Computed values

crystal	symmetry	functional	mean distance from In to its 4 nearest neighbours [Å]
InGaAl6B4As12	No. 1	DFT (PBE)	2.582